Rb2Cu2ThS4 [C2/m]
functional: r2SCAN shifted to the HSE06 gap
long-wavelength refractive index: 2.31
high-frequency dielectric constant ε_∞: 5.32
refractive index at 589 nm: 2.47
optical birefringence (λ → ∞): 0.231
Δn(589 nm): 0.324
lowest photon energy with direct absorption coefficient α_dir ≥ 1 μm⁻¹: 2.39 eV

ungemachite (K3Na8Fe(NO3)2(SO4)6·6H2O)
functional: r2SCAN+U+rVV10 shifted to the HSE06 gap
long-wavelength refractive index: 1.53
high-frequency dielectric constant ε_∞: 2.34
refractive index at 589 nm: 1.55
optical birefringence (λ → ∞): 0.047
Δn(589 nm): 0.053
reciprocal dispersive power: 41
experimental value: refractive index = 1.449 (ungemachite, at 589 nm, along c)

BaAl2Si2O8 [C2/c]
functional: r2SCAN shifted to the HSE06 gap
long-wavelength refractive index: 1.58
high-frequency dielectric constant ε_∞: 2.48
refractive index at 589 nm: 1.59
optical birefringence (λ → ∞): 0.014
Δn(589 nm): 0.014
reciprocal dispersive power: 73
experimental value: refractive index = 1.59 (celsian, at 589 nm, mean over optical directions), size of the birefringence = 0.01 (celsian, at 589 nm)

CuCmOTe [P4/nmm]
functional: r2SCAN shifted to the HSE06 gap
long-wavelength refractive index: 2.84
high-frequency dielectric constant ε_∞: 8.08
refractive index at 589 nm: 3.14
optical birefringence (λ → ∞): 0.034
Δn(589 nm): 0.081
lowest photon energy with direct absorption coefficient α_dir ≥ 1 μm⁻¹: 2.35 eV

UOBr4 [I4/m]
functional: r2SCAN+rVV10 shifted to the HSE06 gap
long-wavelength refractive index: 2.19
high-frequency dielectric constant ε_∞: 4.80
refractive index at 589 nm: 2.42
optical birefringence (λ → ∞): 0.305
Δn(589 nm): 0.453
lowest photon energy with direct absorption coefficient α_dir ≥ 1 μm⁻¹: 2.48 eV

Pt(NH3)4Cl2·4NH3 [P21/c]
functional: r2SCAN shifted to the HSE06 gap with spin–orbit coupling
long-wavelength refractive index: 1.60
high-frequency dielectric constant ε_∞: 2.56
refractive index at 589 nm: 1.62
optical birefringence (λ → ∞): 0.005
Δn(589 nm): 0.004
reciprocal dispersive power: 48

Li3Mg2BrO6 [C2/m]
functional: r2SCAN shifted to the HSE06 gap
long-wavelength refractive index: 2.27
high-frequency dielectric constant ε_∞: 5.16
refractive index at 589 nm: 2.41
optical birefringence (λ → ∞): 0.064
Δn(589 nm): 0.066
reciprocal dispersive power: 11

CsCuIF [P3m1]
functional: r2SCAN+rVV10 shifted to the HSE06 gap
long-wavelength refractive index: 1.90
high-frequency dielectric constant ε_∞: 3.62
refractive index at 589 nm: 1.97
optical birefringence (λ → ∞): 0.219
Δn(589 nm): 0.276
reciprocal dispersive power: 15

Gd3(SeO3)4F [P63mc]
functional: r2SCAN shifted to the HSE06 gap
long-wavelength refractive index: 1.78
high-frequency dielectric constant ε_∞: 3.18
refractive index at 589 nm: 1.81
optical birefringence (λ → ∞): 0.002
Δn(589 nm): 0.004
reciprocal dispersive power: 43

NaLi2GaSb2 [Pmc21]
functional: r2SCAN shifted to the HSE06 gap
long-wavelength refractive index: 3.70
high-frequency dielectric constant ε_∞: 13.7
refractive index at 589 nm: 4.35
optical birefringence (λ → ∞): 0.334
Δn(589 nm): 0.088
lowest photon energy with direct absorption coefficient α_dir ≥ 1 μm⁻¹: 0.55 eV

Li7H5O [Cmcm]
functional: r2SCAN shifted to the HSE06 gap
long-wavelength refractive index: 1.82
high-frequency dielectric constant ε_∞: 3.30
refractive index at 589 nm: 1.87
optical birefringence (λ → ∞): 0.017
Δn(589 nm): 0.018
reciprocal dispersive power: 22

Y2MnPdO6 [P21/c]
functional: r2SCAN+U shifted to the HSE06 gap
long-wavelength refractive index: 2.74
high-frequency dielectric constant ε_∞: 7.53
refractive index at 589 nm: 4.83
optical birefringence (λ → ∞): 0.176
Δn(589 nm): 1.230
lowest photon energy with direct absorption coefficient α_dir ≥ 1 μm⁻¹: 2.00 eV

Sr2BiIrO6 [R-3]
functional: r2SCAN shifted to the HSE06 gap
long-wavelength refractive index: 3.20
high-frequency dielectric constant ε_∞: 10.3
refractive index at 589 nm: 1.87
optical birefringence (λ → ∞): 0.378
Δn(589 nm): 1.114
lowest photon energy with direct absorption coefficient α_dir ≥ 1 μm⁻¹: 1.36 eV

Tl2BaCeF8 [Pmmm]
functional: r2SCAN shifted to the HSE06 gap
long-wavelength refractive index: 1.77
high-frequency dielectric constant ε_∞: 3.15
refractive index at 589 nm: 1.93
optical birefringence (λ → ∞): 0.055
Δn(589 nm): 0.147
lowest photon energy with direct absorption coefficient α_dir ≥ 1 μm⁻¹: 2.30 eV

Cs2VAs2 [Ibam]
functional: r2SCAN+rVV10 shifted to the HSE06 gap
long-wavelength refractive index: 3.30
high-frequency dielectric constant ε_∞: 10.9
refractive index at 589 nm: 2.94
optical birefringence (λ → ∞): 2.273
Δn(589 nm): 0.963
lowest photon energy with direct absorption coefficient α_dir ≥ 1 μm⁻¹: 0.76 eV

SrHfSi2O7 [P21/c]
functional: r2SCAN shifted to the HSE06 gap
long-wavelength refractive index: 1.71
high-frequency dielectric constant ε_∞: 2.92
refractive index at 589 nm: 1.72
optical birefringence (λ → ∞): 0.008
Δn(589 nm): 0.008
reciprocal dispersive power: 61

LaSbO2Se [Cmcm]
functional: r2SCAN shifted to the HSE06 gap
long-wavelength refractive index: 2.61
high-frequency dielectric constant ε_∞: 6.82
refractive index at 589 nm: 2.79
optical birefringence (λ → ∞): 0.151
Δn(589 nm): 0.191
reciprocal dispersive power: 12

PaZrI6 [P-31m]
functional: r2SCAN+rVV10 shifted to the HSE06 gap
long-wavelength refractive index: 2.40
high-frequency dielectric constant ε_∞: 5.76
refractive index at 589 nm: 3.57
optical birefringence (λ → ∞): 0.646
Δn(589 nm): 2.944
lowest photon energy with direct absorption coefficient α_dir ≥ 1 μm⁻¹: 1.63 eV

Pb6B10O21 [P-1]
functional: r2SCAN shifted to the HSE06 gap
long-wavelength refractive index: 1.91
high-frequency dielectric constant ε_∞: 3.66
refractive index at 589 nm: 1.95
optical birefringence (λ → ∞): 0.065
Δn(589 nm): 0.069
reciprocal dispersive power: 31

EuPaO4 [R-3m]
functional: r2SCAN shifted to the HSE06 gap
long-wavelength refractive index: 2.06
high-frequency dielectric constant ε_∞: 4.24
refractive index at 589 nm: 2.09
optical birefringence (λ → ∞): 0.071
Δn(589 nm): 0.075
reciprocal dispersive power: 42

C5H7N3O2 [P-1]
functional: r2SCAN+rVV10 shifted to the HSE06 gap
long-wavelength refractive index: 1.70
high-frequency dielectric constant ε_∞: 2.88
refractive index at 589 nm: 1.73
optical birefringence (λ → ∞): 0.329
Δn(589 nm): 0.360
reciprocal dispersive power: 34

CuMn3Cl8 [C2/m]
functional: r2SCAN+U+rVV10 shifted to the HSE06 gap
long-wavelength refractive index: 1.88
high-frequency dielectric constant ε_∞: 3.53
refractive index at 589 nm: 2.02
optical birefringence (λ → ∞): 0.099
Δn(589 nm): 0.250
lowest photon energy with direct absorption coefficient α_dir ≥ 1 μm⁻¹: 2.01 eV

TlInCl2 [Amm2]
functional: r2SCAN+rVV10 shifted to the HSE06 gap
long-wavelength refractive index: 2.36
high-frequency dielectric constant ε_∞: 5.58
refractive index at 589 nm: 2.60
optical birefringence (λ → ∞): 0.186
Δn(589 nm): 0.253
lowest photon energy with direct absorption coefficient α_dir ≥ 1 μm⁻¹: 2.28 eV

Cd3AsIBr2 [Pm]
functional: r2SCAN+rVV10 shifted to the HSE06 gap
long-wavelength refractive index: 2.30
high-frequency dielectric constant ε_∞: 5.29
refractive index at 589 nm: 2.55
optical birefringence (λ → ∞): 0.024
Δn(589 nm): 0.068
lowest photon energy with direct absorption coefficient α_dir ≥ 1 μm⁻¹: 1.83 eV